A neutral molybdenum monovacancy (V_Mo) in TaMoS4 [P-6m2] (relative to the pure elements, supercell of 24 atoms) was studied in PET-MAD-S 1.6 (machine-learned potential) (remark: doubtful: it includes the strain energy of another functional's geometry), where its formation energy equals 6.48 eV.

A neutral tungsten monovacancy (V_W) (site 1 of 2) in W3MoS8 [Imm2] (relative to the pure elements, supercell of 24 atoms) was studied in vdW-DF-cx, where its formation energy equals 6.53 eV.

A neutral tellurium monovacancy (V_Te) (next to 1 Cd and 3 Zn) in CdZnTe2 [P3m1] (relative to the pure elements, supercell of 36 atoms) was studied in GGA-PBEsol, where its formation energy equals 2.84 eV.

Within GGA-PBEsol, a neutral silicon monovacancy (V_Si) in NbSiC2 [P63mc] (relative to the pure elements, supercell of 32 atoms) (remark: doubtful: it includes the strain energy of another functional's geometry) is found to have a formation energy of 4.58 eV.

Within GGA-PBEsol, a neutral gallium monovacancy (V_Ga) in InGaAl2O6 [R3] (relative to the pure elements, supercell of 40 atoms) is found to have a formation energy of 8.97 eV.

Within GGA-PBEsol, the neutral copper interstitial (Cu_i) in SiGe [P3m1] (in the germanium-rich limit, using a cell of 32 atoms) (remark: doubtful: it includes the strain energy of another functional's geometry) is found to have a formation energy of 1.24 eV.

As measured, C (graphite, P63/mmc) has a vacancy formation energy of 7 eV. Within AIREBO (force field), a neutral monovacancy (V_C) in lonsdaleite (carbon) [P63/mmc] (relative to the pure elements, supercell of 72 atoms) is found to have a formation energy of 6.18 eV.

Neutral antisite gallium on the aluminum sublattice (Ga_Al) (site 1 of 3) in GaAl3O6 [R3] (relative to the pure elements, supercell of 40 atoms) was studied in SevenNet-0 (machine-learned potential), where its formation energy equals 3.02 eV.

Within GGA-PBE, a neutral Al-on-As antisite (next to 1 Al and 3 In) in In2Ga2AlAs5 [R3m] (40-atom cell, from the pure elements) (remark: doubtful) is found to have a formation energy of 2.15 eV.

Within PBE+D3(BJ), neutral antisite selenium on the sulfur sublattice (Se_S) (next to 3 Ta) in TaMoS2Se2 [P3m1] (relative to the pure elements, supercell of 24 atoms) is found to have a formation energy of 0.63 eV.

Within DFT-LDA, a neutral germanium monovacancy (V_Ge) (site 2 of 5) in SiGe5N8 [Pm] (relative to the pure elements, supercell of 28 atoms) (remark: doubtful: it includes the strain energy of another functional's geometry) is found to have a formation energy of 9.33 eV.

A neutral Nb vacancy in Nb2MoSi6 [C222] (36-atom cell, from the pure elements) was studied in GGA-PBEsol, where its formation energy equals 3.69 eV.

A neutral Mg interstitial in MgZnSe2 [P3m1] (36-atom cell, from the pure elements) was studied in MACE-MPA-0 (machine-learned potential), where its formation energy equals 0.65 eV.

Within r²SCAN, a neutral Ir-on-Ni antisite (next to 4 Ge and 2 Si) in Ni3IrGe2Si2 [I4mm] (32-atom cell, from the pure elements) (remark: doubtful: it includes the strain energy of another functional's geometry) is found to have a formation energy of -0.17 eV.

Within GGA-PBE, the neutral copper interstitial (Cu_i) in ScHF2 [P4/mmm] (relative to the pure elements, supercell of 32 atoms) is found to have a formation energy of 2.11 eV.

Within GGA-PBE, a neutral arsenic monovacancy (V_As) (site 1 of 3) in Al5PSbAs3 [P1] (relative to the pure elements, supercell of 30 atoms) (remark: doubtful: it includes the strain energy of another functional's geometry) is found to have a formation energy of 3.56 eV.